Computed values

Crystal & Space group & Functional & Theoretical spin-resolved band gap (one channel) [eV] \\
\hline
Cs3CaV2O8 & C2/m & HSE06 hybrid DFT & 5.62 \\